Computed values

Fe4Ga (I4/m); DFT-r2SCAN; crystallographic density D_x 7.98 g cm⁻³; energy relative to the most stable decomposition products 69 meV atom⁻¹; cohesive energy 4.34 eV atom⁻¹; total DOS at the Fermi energy 0.62 per eV per atom
SrNi4O8 (R-3m); DFT-HSE06; maximum atomic magnetic moment μ_max 1.70 μB; μ_0M_s 0.00 T; ferromagnetic stabilization energy relative to the lowest competing magnetic order -3 meV per magnetic atom
BaBi2O4 (C2/m), C_i; the study of a defect (r²SCAN+rVV10, against HSE06's band edges); defect formation energy (DFE) with E_F at the center of the band gap, under defect-favoring growth conditions 2.68 eV; energy to form the interstitial from its elemental reservoir at a mid-gap Fermi level 1.12 eV
hcp Ru (P63/mmc); DFT-r2SCAN; bulk modulus K 340 GPa; vs lab value: bulk modulus = 320.8 GPa (300 K)
MoAlSi (P3212); DFT-r2SCAN; r²SCAN adsorption energy of NH3 -1.28 eV; E_ads(H2O) − E_ads(NH3) (r2SCAN) 0.472 eV
Li2GeTe3 (Cmc21), (100) surface; r²SCAN+rVV10; surface energy per unit area 0.28 J m-2
Ag2SiSe3 (Cmc21), neutral v_Ag; DFT-r2SCAN; total magnetic moment change ΔM upon vacancy formation 0.00 μB
Ti5NbC3 (C2/m); DFT-r2SCAN; maximum atomic magnetic moment μ_max 0.04 μB; μ_0M_s 0.02 T; magnitude of the spin polarisation of the Fermi-level density of states 11 %
LiSc(CN2)2 (011) surface (Pbcn); r²SCAN+rVV10; surface energy per unit area 0.84 J m-2
Ti2ZnGe3 (111) surface (Amm2); DFT-r2SCAN; surface energy per unit area 1.34 J m-2
Na4NpSe5 (I4/m); DFT-r2SCAN; {001} Wulff area fraction 24 %
CdIn2SnAs4 (I-42m); r²SCAN+rVV10; shear modulus μ 27 GPa; Young's modulus 70 GPa
Ba4GaSbO8 (Cmmm); DFT-r2SCAN; E_form -2.59 eV atom⁻¹
Nb3V (Fm-3m); DFT-r2SCAN; shear modulus μ 40 GPa; Young's modulus 111 GPa
BiGeTe3 (R-3); rev-vdW-DF2; net magnetic moment μ 0.00 μB per atom
LiCu3 (I4/mmm); DFT-PBEsol; calculated band-gap energy 0.00 eV